DFT-r2SCAN run on AlCoTi2 (R3m) (remark: doubtful) finished: lowest Γ-point phonon frequency excluding acoustic modes (imaginary reported as negative) = 92.77 cm-1
DFT-r2SCAN run on Ta3HfC2 (P6_3/mmc), neutral O_i center, cell size N_atoms = 48 finished: DOS near EF (about ±0.4 eV) = 0.502 states/eV per atom
DFT-r2SCAN run on VFePt2 (P4/mmm), neutral V-on-Fe antisite, 32-atom cell (remark: doubtful) finished: DOS near EF (about ±0.4 eV) = 0.593 states/eV per atom, spin polarisation near the Fermi level = -42.69 %, M_tot per cell = 8.661 μ_B, largest on-site spin moment = 3.250 μ_B
r²SCAN+D3(BJ)-ATM run on Al3InP3As(010) slab (Cm), 9.9 Å thick finished: surface energy = 1.02 J m⁻²
DFT-PBEsol run on FeHfGe(100) slab (I4/mmm), 5.6 Å thick finished: surface energy = 2.34 J m⁻²
DFT-r2SCAN run on K5HBr4(001) slab (I4/mmm), 16.0 Å thick finished: vertical distance between the film's topmost and bottommost nuclei = 12.83 Å, smallest interatomic separation = 3.008 Å
DD-r²SCANH run on Bi2KSbO6 (R3), neutral V_K center, cell size N_atoms = 40 finished: calculated largest gap near EF = 2.527 eV, calculated E_LUMO − E_HOMO = 1.735 eV, M_tot per cell = 1 μ_B, largest on-site spin moment = 0.182 μ_B
DFT-r2SCAN run on oxide argyrodite Li6PO5Br, neutral Li_i center, 52-atom supercell, referenced to the pure elements finished: energy of formation = 3.55 eV